First-principles data

Calculations on intermetallic La2Pd2Au3 (C2/m) with r²SCAN+SOC yield a density of states within about 0.2 eV of the Fermi level of 0.422 states/eV per atom. With HSE06, we obtain for the (110) surface of YAlC (Cmcm) (6.5 Å film) a density of states within about 0.2 eV of the Fermi level of 0.172 states/eV per atom. Calculations on the (110) facet of intermetallic FePd4 (I4/m) (4.3 Å thick film) with PBEsol yield a density of states within about 0.2 eV of the Fermi level of 1.244 states/eV per atom, a spin polarisation near the Fermi level of -58.69 % and a largest spin moment on one atom of 3.308 μB. With SG4, we obtain for a (10-10) slab of intermetallic MgCu3Zn2 (~11 Å thick, outermost Cu replaced by Pt) a density of states within about 0.2 eV of the Fermi level of 0.331 states/eV per atom.